rhombohedral ordered AlAs0.5Sb0.5 (R3m); GGA-PBE; lowest zone-center optical phonon frequency (negative if imaginary) 59.87 1/cm
rhombohedral Sb2S3 (antimony sulfide) (R-3m), V_S⁰ center (3-fold site), 35-atom simulation cell; PBE+D3(BJ); calculated largest E_g near the Fermi energy 0.383 eV; calculated electronic gap between occupied and empty levels 0.383 eV; vs experiment: undoped Sb2S3 (Pnma): band gap 1.62 eV
orthorhombic CsBaI3 (Pnma), (0 1 0) face, slab thickness = 5.2 Å; r²SCAN; nearest-neighbor distance averaged over all atoms 3.446 Å; film thickness (nucleus to nucleus) 5.814 Å; separation of the closest pair of atoms 3.312 Å
VReSi4 (C2/m); GGA-PBEsol; separation of the closest pair of atoms 2.507 Å